Calculated properties

With r²SCAN+rVV10, we obtain for Ba2S3 in Cm a ΔE<sub>f</sub> of -1.91 eV atom⁻¹.